{"compound": "tetragonal MgTi2Nb", "space_group": "P4/mmm, no. 123", "method": "HSE06", "calculated E_gap [eV]": 0.0}
{"compound": "tetragonal YCuOSe(100) surface", "space_group": "P4/nmm, no. 129", "system": "3.8-Å-thick slab", "method": "r2SCAN", "calculated E_gap [eV]": 1.3, "measured": "bulk YCuOSe (tetragonal, P4/nmm): optical gap = 2.58 eV (powder, direct, diffuse reflection)"}
{"compound": "tetragonal YNi2Al2(100) surface", "space_group": "I4/mmm, no. 139", "system": "7.9-Å-thick slab", "method": "HSE06", "calculated E_gap [eV]": 0.0}
{"compound": "magnesium cyanamide (MgCN2)", "system": "(11-20)-oriented slab, ~8 Å thick, outermost Mg replaced by Cd", "method": "EV93", "calculated E_gap [eV]": 2.5}